Al(NMe2)3 adsorbed on bare Rh(111), coverage 1.01 per nm², intact by r2SCAN+rVV10 → shortest bond from adsorbate Al to surface Rh 2.50 Å, shortest bond from adsorbate N to surface Rh 2.22 Å, largest change in Al-N bond length on adsorption 0.122 Å, largest change in C-N bond length on adsorption 0.021 Å
diamond cubic Si (space group Fd-3m), Se on Si's site next to Se on Si's site, net spin 0 μB at charge +2 and 1 μB at charge +1 by HSE06 (remark: such values missed their lab check) → emission width at 0 K (electron capture at charge +2) 0.05 eV, emission width at 0 K (hole capture at charge +1) 0.06 eV
[Ca(H$_2$O)$_9$]²⁺ in aqueous solution, tricapped trigonal prismatic, singlet by B3LYP-D4/C-PCM with no outer waters → shortest bond length from Ca to water 2.472 Å, longest bond length from Ca to water 2.677 Å
additional lanthanum atom in the amorphous AlN matrix, charge +3, Fermi level at mid-gap, mean over cells' lowest sites by DD-PBE0 on r2SCAN geometries (remark: not checked against measurements; a learned potential made the glass; the glass settled further in some cells) → solution energy (against a free La atom) -4.28 eV
WC (space group P-6m2), free-standing 0.73 nm thick (11-20) film, 5 atomic layers by r2SCAN (remark: not checked against measurements; magnetic here, unlike the bulk, perhaps spuriously) → excess energy over the bulk crystal (0 K) 0.715 eV/atom, excess energy per nominal surface area (0 K) 3.99 J/m²
the reaction SiClF2* → SiF2* + Cl* on Si-terminated IrSi(011) (axes b < a < c) by RPBE//rev-vdW-DF2 → activation barrier from the adsorbed reactant 0.09 eV
Ruddlesden–Popper (RP) compound Sr$_3$Ti$_2$O$_7$, stress-free, space group I4/mmm by r2SCAN+rVV10 (remark: not checked against measurements) → share of O in the valence band edge 0.98, share of Ti in the conduction band edge 0.94
the gas-phase abstraction Co(tmeda)Cl2 + CH3 → Co(CH3N(CH3)CH2CHN(CH3)CH3)Cl2 + CH4, tmeda: tetramethylethylenediamine by transition-state theory with Eckart tunneling on ωB97M-V//ωB97X-D3(BJ) (remark: not checked against measurements; spin-contaminated) → log10 of the reaction probability per collision (100 °C, high-pressure limit) -9.2, log10 of the reaction probability per collision (200 °C, high-pressure limit) -8.4, log10 of the reaction probability per collision (300 °C, high-pressure limit) -7.7, log10 of the reaction probability per collision (400 °C, high-pressure limit) -7.2
splitting of cyclo[CH$_2$CH$_2$CH$_2$CH$_2$CH$_2$CH$_2$CHCH] into cyclo[CH$_2$CH$_2$CH$_2$CHCH$_2$CH$_2$CHCH] and atomic hydrogen on silicon-terminated PtSi(011) (all species adsorbed, axes b < a < c) by rev-vdW-DF2 (remark: this method missed its lab check) → activation barrier from the adsorbed reactant 2.27 eV, energy of the transition state relative to the gas-phase reactant 0.39 eV
GaN, layered hexagonal, buckling suppressed by constraint, cation-site dopants Ca (8.33%) and Zr (8.33%), stress-free, one quasi-random Ga40Ca4Zr4N48 cell by r2SCAN+rVV10 → mean Bader charge of Ga 1.67 e, mean Bader charge of Ca 1.42 e, mean Bader charge of Zr 2.33 e, mean Bader charge of N -1.71 e
P63mc phase of ZnO incorporating 1.2×10²¹ Nb atoms per cm³ in place of 2.78% of its Zn atoms, periodic array of neutral dopants, at the undoped r2SCAN lattice, site symmetry m, no spin-orbit coupling by r2SCAN (remark: the same calculation in HSE06 missed its lab check; another form is close in energy, and other methods may prefer it; the mass is rough, as the band is strongly mixed; dopant states pin the Fermi level, so the carrier count is an estimate) → optical effective mass of the electrons 0.587 m_e, unscreened plasma energy 1.89 eV
dissociative electron ionisation of an isolated Al(NCO)$_2$ molecule into Al(NCO)⁺, neutral NCO and 2 outgoing electrons by B2GP-PLYP-D3(BJ)//ωB97X-D3(BJ) (remark: not checked against measurements) → thermochemical threshold energy at 0 K 12.38 eV
amorphous oxide with a metal composition of In:Ga:Zn = 4:2:3, Ga atom (bonded to 4 O; 2.36 Å from the defect) at interstitial H (charge +1; as a hydroxyl; nearest metals Ga at 2.4 Å, In at 2.7 Å, Ga at 2.8 Å, In at 2.8 Å and In at 2.8 Å) by HSE06 on r2SCAN geometries (remark: such values missed their lab check; a learned potential made the glass) → quadrupole coupling C_Q of ⁷¹Ga -19.0 MHz
bare C54-TiSi2(001), reaction Ru(EtCp)(NC4H4) → C11H12NRu* + H* (by C-H scission; Ru(EtCp)(NC4H4) = (ethylcyclopentadienyl)(pyrrolyl)ruthenium), 1.57 nm² cell by optB88-vdW//r2SCAN+rVV10 (remark: r2SCAN+rVV10 missed its lab check on barriers; its electronic state is in doubt; the slab has a lower form) → transition-state energy (relative to the separated reactants) -3.32 eV
Si$_{0.5}$Ge$_{0.5}$(100)-(2×1) slab with every dimer atom bonded to a single Cl, etch step (*Ge)2GeCl2 + Cl2(g) → (*Ge)GeCl3 + *GeCl (Cl2 breaking the Ge-Ge back bond; once the site has reacted with 1 Cl2), at a site where one Ge atom starts bonded to Cl at 2.14, Cl at 2.25, Ge at 2.43, Ge at 2.53 Å, 1.22 nm² cell by HSE06-D3(BJ)//r2SCAN+rVV10 (remark: not checked against measurements; includes the strain of a crowded layer; one random arrangement of the alloy) → adsorption energy before reaction (negative if bound) -0.20 eV, reaction energy (from the separated reactants to the product) -2.28 eV
wurtzite ZnO doped with Ge (4.17% of cation sites), charge-compensated by cation vacancies (4.17% of cation sites), stress-free, one quasi-random Zn44Ge2O48 cell, single domain by r2SCAN (remark: the same calculation in r2SCAN+rVV10 missed its lab check) → piezoelectric constant d33 12.5 pm/V, piezoelectric constant d31 -6.3 pm/V, piezoelectric constant d15 -13.0 pm/V, piezoelectric constant d33,f of a clamped film (along c) 6.43 pm/V
cyclo[CH(O)CHCHCHCH]_ads → cyclo[CCH(O)CHCHCH]_ads + H_ads at the ruthenium (10$\bar{1}$5) surface by optB88-vdW//rev-vdW-DF2 (remark: not checked against measurements) → reaction energy (each species adsorbed separately) -0.02 eV
a-Al$_2$O$_3$/a-InGaZn$_4$O$_7$ interface with a nearby oxygen vacancy, 2.6 Å into the amorphous InGaZn4O7 from interface 2, at a site bonded to 3 In by r2SCAN (remark: one site in one model; one charge is only metastable; the glass itself may hold the carrier; the same calculation in HSE06 missed its lab check) → transition level above valence band of amorphous InGaZn4O7 (+1/0) 1.47 eV
bare RuAl(110), surface Ru atom (bonded to 6 Al and 4 Ru, and to 2 Cl of the adsorbate; 0.2 Å above the adsorbate-free surface's top heavy atom) beside reacted NbCl5 (split into Cl3Nb (on Al and Ru) and 2 × Cl (on Al and Ru)), coverage 1.00 per nm² by r2SCAN ΔSCF on r2SCAN+rVV10 geometries (remark: its lab check passed, but had no case like this; other products may be lower) → core-level Ru 3d5/2 binding-energy shift (relative to the substrate's own line) 0.17 eV, initial-state part of the Ru 3d5/2 shift (relative to the substrate's own line) 0.36 eV, final-state (screening) part of the Ru 3d5/2 shift (relative to the substrate's own line) -0.19 eV
β-Si$_3$N$_4$(0001) (NH$_2$: 6.0 nm⁻², NH: 6.0 nm⁻²), band of the scissor of NH2 bonded to Hf and Si (one mode per cell) at the reacting site after the step N-H* + Hf(NEtMe)4 → N-Hf(NEtMe)3* + HNEtMe, 1.5 nm² cell by rev-vdW-DF2 (remark: such values missed their lab check in r2SCAN+rVV10; the product may have lower forms) → harmonic wavenumber 1531 cm-1
alpha-aluminum oxide, nitrogen–vacancy complex (N$_{O}$–V$_{O}$), charge +2, spin 1/2, about C1 symmetry, nucleus: O with 4 Al at 1.87 to 1.96 Å, 2.57 Å from the atom with the most spin by r2SCAN on HSE06 geometries (remark: in a test radical the isotropic part was over 25% off the all-electron value) → isotropic ¹⁷O hyperfine coupling a -10.0 MHz, axial ¹⁷O hyperfine coupling b (A∥ = a + 2b) -6.12 MHz
gas-phase reaction P(OEt)3 → P(OEt)2 + OEt by a collision-limit estimate on CCSD(T)//PBE0-D3(BJ) (remark: not checked against measurements) → log10 of an upper bound on the high-pressure rate constant in s⁻¹ (200 °C) -22.5, log10 of an upper bound on the high-pressure rate constant in s⁻¹ (300 °C) -14.9, log10 of an upper bound on the high-pressure rate constant in s⁻¹ (400 °C) -9.6
monoclinic (P21/c) Hf0.5Zr0.5O2 with Al on 12.5% of the cation sites and F on 6.25% of the anion sites, stress-free, one quasi-random Hf14Zr14Al4O60F4 cell by r2SCAN+rVV10 → mean Born effective charge of Al 3.35 e, mean Born effective charge of Hf 5.10 e, mean Born effective charge of Zr 5.13 e, mean Born effective charge of O -2.51 e, mean Born effective charge of F -1.47 e
the reaction Ti(N(CH3)2)2N* → Ti(N(CH3)2)N* + N(CH3)2* on N/Ti-terminated TiN(100) by harmonic transition-state theory on r2SCAN+rVV10//rev-vdW-DF2 (remark: the same calculation in rev-vdW-DF2 missed its lab check on barriers) → log10 of the forward rate constant in s⁻¹ (200 °C) -7.9, log10 of the forward rate constant in s⁻¹ (300 °C) -4.3, log10 of the forward rate constant in s⁻¹ (400 °C) -1.7, log10 of the backward rate constant in s⁻¹ (300 °C, per site at unit coverages) 8.2
amorphous HfO2 with 6.7 OH per nm², reaction O-H* + Hf(MeCp)2Me(OMe) → O-Hf(MeCp)2(OMe)* + CH4 (Hf(MeCp)2Me(OMe) = methoxo(methyl)bis(methylcyclopentadienyl)hafnium) at a full inhibitor layer of butanethiol (bound by BuSH + OH* → C4H9S* + H2O; 3.3 per nm²), less one molecule per cell,, 1.19 nm² cell, gas at 10 Pa by transition-state theory on r2SCAN+rVV10 (remark: not checked against measurements; one patch of a glass that a learned potential made; with estimated vibrations) → log10 of the net rate per site in s⁻¹, ignoring competing reactions (150 °C) -0.9, log10 of the net rate per site in s⁻¹, ignoring competing reactions (250 °C) -1.8, log10 of the net rate per site in s⁻¹, ignoring competing reactions (350 °C) -2.4
3C-SiC (F-43m) containing 1.5×10²¹ cm⁻³ of substitutional In_Si (3.12% of the Si sublattice), periodic array of neutral dopants, at the undoped r2SCAN lattice, no spin-orbit coupling by HSE06 on r2SCAN geometries (remark: not checked against measurements) → computed band gap of the undoped host 2.223 eV
amorphous indium zinc oxide with an atomic In:Zn ratio of 1:2, In atom (neighbours O at 2.09, 2.13, 2.15, 2.20 and 2.22 Å; nearest metal Zn at 2.95 Å; 4.9 Å from the defect) at an O vacancy (charge +1; the missing O was bonded to 2 In and 2 Zn; nearest metals In at 2.0 Å, Zn at 2.1 Å, In at 2.2 Å, Zn at 2.9 Å and Zn at 3.5 Å) by LAK on r2SCAN geometries (remark: a learned potential made the glass; it may ionize in a larger cell; this form is never the stable one in HSE06) → net s spin on the atom (in its PAW sphere) 0.003 electrons, net p spin on the atom (in its PAW sphere) 0.001 electrons, net d spin on the atom (in its PAW sphere) 0.000 electrons
Cl→Ni substitution (Cl in place of Ni) at the Σ3 (112)[1$\bar{1}$0] symmetric tilt GB in CsCl-structure NiAl, one solute atom per 0.80 nm² by PBEsol (remark: not checked against measurements) → segregation energy from a substitutional site in bulk NiAl (negative if bound) (most stable site) -0.54 eV
monoclinic (P21/c) HfO2 with Ti on 37.5% of the cation sites, stress-free, one quasi-random Hf20Ti12O64 cell by r2SCAN+rVV10 (remark: not checked against measurements) → computed band gap (counting any defect levels) 3.02 eV
a single Rh adatom on Mo(110), with half a layer of O in threefold hollows (2×1) by transition-state theory on r2SCAN+rVV10 (remark: this method missed its lab check on barriers; the adatom is metastable, as it's lower once it enters or rearranges the surface; a lower route may have been missed; the prefactor is assumed, and may be tenfold off) → rate per path of hopping in the second easiest direction (25 °C) 1.1e-16 s⁻¹, rate per path of hopping in the second easiest direction (100 °C) 5.4e-11 s⁻¹, rate per path of hopping in the second easiest direction (250 °C) 0.00018 s⁻¹, rate per path of hopping in the second easiest direction (400 °C) 0.71 s⁻¹
Cl substituting for Si at the metastable form of the coincidence interface of Si-terminated NiSi2(111) with O-terminated α-quartz SiO2(0001), one solute atom per 0.88 nm², matched at 7:4 surface cells, rotated by 19.1°, SiO2 strained by 2.4% and 2.4% by r2SCAN (remark: not checked against measurements; an idealized interface, with no sites tried inside the SiO2; the partner has distorted; the clean interface may be only metastable; the solute relaxes over 1 Å off that site) → segregation energy from a substitutional site in bulk NiSi2 (negative if bound) (most stable site) -3.60 eV
gas-phase reaction SiH3F → SiH2F + H by PBE0-D3(BJ) (remark: not checked against measurements) → reaction enthalpy at 298 K 372.8 kJ/mol, reaction entropy at 298 K and 1 bar 126 J/(mol K)